According to DFT-r2SCAN, KBeH3 (space group P63/mmc, No. 194) has a ρ of 1.61 g/cc, an E_compound − E_competing phases of 92 meV/atom and an atomization energy per atom of 2.56 eV per atom.

At the r²SCAN+rVV10 level, 1T-cobalt ditelluride shows a ρ of 7.74 g/cc, an E_compound − E_competing phases of 21 meV/atom, an atomization energy per atom of 3.50 eV per atom and a DOS(EF) of 0.45 per eV per atom. As measured, CoTe2 (marcasite, Pnnm) has a density of 8 g/cm³ (from X-ray cell) and a cohesive energy of 3.1 eV per atom (atomization enthalpy at 298 K, emf cell).

At the DFT-r2SCAN level, CaOs3PdSb12 (space group R-3, No. 148) shows a ρ of 8.76 g/cc, an atomization energy per atom of 3.86 eV per atom and a DOS(EF) of 0.002 per eV per atom.

At the r²SCAN+U level, Rb4Cu2HgO4 (space group C2/m) shows a ρ of 4.87 g/cc.

At the r²SCAN+rVV10 level, Ba16GeO17 (space group P21/m, No. 11) shows a ρ of 5.95 g/cc, an E_compound − E_competing phases of 37 meV/atom and an atomization energy per atom of 5.34 eV per atom.

At the r²SCAN+U+rVV10 level, V2Te2O7F2 (space group P-1, No. 2) shows a ρ of 5.09 g/cc and an E_compound − E_competing phases of 14 meV/atom.

At the DFT-r2SCAN level, Ru4RhPdAg6Zn3Ge2Si (space group P4mm, No. 99) shows a ρ of 10.24 g/cc, an E_compound − E_competing phases of 42 meV/atom, an atomization energy per atom of 4.06 eV per atom and a DOS(EF) of 0.34 per eV per atom.

According to DFT-r2SCAN, Ga5Al5BiSb7As2 (space group P1) has a ρ of 5.02 g/cc, an E_compound − E_competing phases of 35 meV/atom and an atomization energy per atom of 3.17 eV per atom.

According to DFT-r2SCAN, HgGeF6 (space group P42/m, No. 84) has a ρ of 6.62 g/cc, an E_compound − E_competing phases of 36 meV/atom and an atomization energy per atom of 3.44 eV per atom.

According to DFT-r2SCAN, ordered LaZr0.5Ti0.5O2N (space group P21, No. 4) has a ρ of 6.38 g/cc, an E_compound − E_competing phases of 7 meV/atom and an atomization energy per atom of 6.95 eV per atom.

According to DFT (LDA), CdIn (space group R-3m, No. 166) has a ρ of 8.40 g/cc, an E_compound − E_competing phases of 35 meV/atom and a DOS(EF) of 0.34 per eV per atom.

At the DFT-r2SCAN level, GeSeS (space group P21/c, No. 14) shows a ρ of 3.34 g/cc and an E_compound − E_competing phases of 3 meV/atom. In experiments on GeSeS (β), the density is 3.6 g/cm³ (phase obtained by shock compression).

At the r²SCAN+rVV10 level, NaTmZnS3 (space group R3m, No. 160) shows a ρ of 4.67 g/cc and an E_compound − E_competing phases of 40 meV/atom.

At the DFT-PBEsol level, LiSc2CoC4 (space group Immm, No. 71) shows a ρ of 4.10 g/cc, an E_compound − E_competing phases of 120 meV/atom and a DOS(EF) of 0.41 per eV per atom.

According to DFT-r2SCAN, Nd3O4F (space group R-3m, No. 166) has a ρ of 7.02 g/cc and an E_compound − E_competing phases of 9 meV/atom.

According to DFT-r2SCAN, Ti7Al (space group P-6m2, No. 187) has a ρ of 4.42 g/cc, an E_compound − E_competing phases of 42 meV/atom, an atomization energy per atom of 4.65 eV per atom and a DOS(EF) of 0.79 per eV per atom.

According to r²SCAN+rVV10, Cs3Fe2AuAl2H12 (space group P-1) has a ρ of 3.93 g/cc, an E_compound − E_competing phases of 34 meV/atom and an atomization energy per atom of 2.80 eV per atom.

According to DFT-r2SCAN, BiMoN3 (space group C2/c) (no spin) has a ρ of 6.72 g/cc and an atomization energy per atom of 4.40 eV per atom.

According to DFT-r2SCAN, LiY2Mg2AlB12 (space group Pmc21, No. 26) has a ρ of 3.63 g/cc, an E_compound − E_competing phases of 26 meV/atom, an atomization energy per atom of 5.49 eV per atom and a DOS(EF) of 0.14 per eV per atom.

At the r²SCAN+rVV10 level, HgS (mercury(II) sulfide) (space group C2/c, No. 15) shows a ρ of 7.94 g/cc, an E_compound − E_competing phases of 28 meV/atom and an atomization energy per atom of 2.12 eV per atom. In the lab, HgS (P3121) shows a density of 8.09 g/cm³ (vermilion). In the lab, HgS (phase not stated) shows a cohesive energy of 2.04 eV per atom (298 K).

According to r²SCAN+rVV10, Ag2GaVO2(AsO4)2 (space group Pna21, No. 33) has a ρ of 5.22 g/cc, an E_compound − E_competing phases of 18 meV/atom and an atomization energy per atom of 4.59 eV per atom.

At the DFT-r2SCAN level, Rh2Sb (space group Fm-3m, No. 225) shows a ρ of 10.09 g/cc, an E_compound − E_competing phases of 0 meV/atom and a DOS(EF) of 0.40 per eV per atom.

At the DFT-r2SCAN level, Sc7B10S2 (space group P-6m2) shows a ρ of 3.70 g/cc, an E_compound − E_competing phases of 60 meV/atom, an atomization energy per atom of 6.15 eV per atom and a DOS(EF) of 0.34 per eV per atom.

At the DFT-r2SCAN level, Ga2Al3SI9 (space group P1, No. 1) shows a ρ of 3.48 g/cc, an E_compound − E_competing phases of 18 meV/atom and an atomization energy per atom of 2.76 eV per atom.